Calculations on triclinic Br$_3$Na (#2) with DFT (PBEsol) (remark: doubtful: it relaxed to a cell whose proportions differ from the given one's by over 8%) yield a formation energy per atom of -0.94 eV atom⁻¹.
With HSE06 hybrid DFT, we obtain for RbMgH2F (P4/mmm) a formation energy per atom of -1.28 eV atom⁻¹.